Simulation summary

Within r2SCAN meta-GGA, Al in Cu at 600 K is found to have a free energy of segregation to grain boundaries of -0.137 eV, a segregation energy at the deepest site of -0.232 eV and a volume added per dissolved atom of 2.64 Å³.
Cd solute in Cu at 650 K was studied in r2SCAN meta-GGA, where its free energy of segregation to grain boundaries equals -0.498 eV, its segregation energy at the deepest site equals -0.812 eV and its volume added per dissolved atom equals 8.48 Å³.
Within r2SCAN meta-GGA, O solute in Cu at 750 K is found to have a free energy of segregation to grain boundaries of -0.794 eV, a segregation energy at the deepest site of -1.21 eV and a volume added per dissolved atom of 11.5 Å³.
Within r2SCAN meta-GGA, Sr solute in Al at 600 K is found to have a free energy of segregation to grain boundaries of -1.68 eV, a segregation energy at the deepest site of -2.55 eV and a volume added per dissolved atom of 25.8 Å³.
Within r2SCAN meta-GGA, I solute in Al at 600 K is found to have a free energy of segregation to grain boundaries of -1.79 eV, a segregation energy at the deepest site of -2.25 eV and a volume added per dissolved atom of 18.7 Å³.
Si in Cu at 400 K was studied in r2SCAN meta-GGA, where its free energy of segregation to grain boundaries equals -0.432 eV, its segregation energy at the deepest site equals -0.515 eV and its volume added per dissolved atom equals 0.768 Å³.
Within r2SCAN meta-GGA, Ba solute in Al at 600 K is found to have a free energy of segregation to grain boundaries of -2.36 eV, a segregation energy at the deepest site of -3.55 eV and a volume added per dissolved atom of 32.8 Å³.
Ni solute in Ag at 900 K was studied in r2SCAN meta-GGA, where its free energy of segregation to grain boundaries equals -0.265 eV, its segregation energy at the deepest site equals -0.306 eV and its volume added per dissolved atom equals -7.26 Å³.
N solute in Cu at 450 K was studied in r2SCAN meta-GGA, where its free energy of segregation to grain boundaries equals -0.626 eV, its segregation energy at the deepest site equals -0.872 eV and its volume added per dissolved atom equals 9.88 Å³.
Within r2SCAN meta-GGA, Sb solute in Cu at 550 K is found to have a free energy of segregation to grain boundaries of -0.722 eV, a segregation energy at the deepest site of -1.09 eV and a volume added per dissolved atom of 11.6 Å³.
Sr solute in Cu at 450 K was studied in r2SCAN meta-GGA, where its free energy of segregation to grain boundaries equals -1.96 eV, its segregation energy at the deepest site equals -2.33 eV and its volume added per dissolved atom equals 20.6 Å³.
Within r2SCAN meta-GGA, Hg in Cu at 550 K is found to have a free energy of segregation to grain boundaries of -0.535 eV, a segregation energy at the deepest site of -0.887 eV and a volume added per dissolved atom of 9.76 Å³.
In in Cu at 850 K was studied in r2SCAN meta-GGA, where its free energy of segregation to grain boundaries equals -0.528 eV, its segregation energy at the deepest site equals -0.925 eV and its volume added per dissolved atom equals 9.81 Å³.
S solute in Cu at 850 K was studied in r2SCAN meta-GGA, where its free energy of segregation to grain boundaries equals -0.917 eV, its segregation energy at the deepest site equals -1.27 eV and its volume added per dissolved atom equals 3.91 Å³.